Calculated properties

r2SCAN + T-matrix and Boltzmann transport run on zinc blende GeSi [#216], substitutional W on the Si site, ordered structure, charge state -1, 1 unpaired electron, free-carrier scattering neglected (remark: this method missed its lab check on dopants that give free carriers; leaves out scattering by the defect's spin or reorientation; the real, disordered material conducts heat much less well; the force constants are rough; sensitive to a small gap between the defect's levels) finished: threshold defect concentration (lowering the lattice thermal conductivity at 300 K by 10%) = 8.1e+17 cm⁻³, threshold defect concentration (lowering the lattice thermal conductivity at 300 K by 50%) = 1.9e+19 cm⁻³
PBEsol (partly with r2SCAN force constants) + T-matrix and Boltzmann transport run on GaAs, substitutional Ir on the Ga site, neutral charge state (remark: the same calculation in r2SCAN missed its lab check; rough, as its electronic state depends on the k-points; the force constants are rough; sensitive to a small gap between the defect's levels) finished: threshold defect concentration (lowering the lattice thermal conductivity at 300 K by 10%) = 2.3e+18 cm⁻³, threshold defect concentration (lowering the lattice thermal conductivity at 300 K by 50%) = 4.6e+19 cm⁻³
PBEsol (partly with r2SCAN force constants) + T-matrix and Boltzmann transport run on β-Ga2O3 [C2/m], W on Ga's site, octahedral Ga site, charge +2, 1 unpaired electron, no free-carrier scattering, averaged over directions (remark: the same calculation in r2SCAN missed its lab check on dopants that give free carriers; the defect's scattering is probably a little low; leaves out scattering by the defect's spin or reorientation) finished: threshold defect concentration (lowering the lattice thermal conductivity at 300 K by 10%) = 3.3e+19 cm⁻³, threshold defect concentration (lowering the lattice thermal conductivity at 300 K by 50%) = 5.7e+20 cm⁻³
HSE06 (partly with r2SCAN force constants) + T-matrix and Boltzmann transport run on ZnInGaO4 [#160], substitutional Ce on the In site, ordered structure, charge state +1, phonon-carrier scattering neglected, directionally averaged (remark: the same calculation in r2SCAN missed its lab check on dopants that give free carriers; the defect's scattering is probably a little low; the real, disordered material conducts heat much less well) finished: threshold defect concentration (lowering the lattice thermal conductivity at 300 K by 10%) = 1.3e+20 cm⁻³